Simulation summary

At the revTPSS level, orthorhombic cadmium mercury telluride (Cd2HgTe3) (Cmc2_1, orthorhombic) (remark: doubtful: it includes the strain energy of another functional's geometry) shows an energy of mixing from HgTe and CdTe in the P63mc structure of 3.613 meV/atom.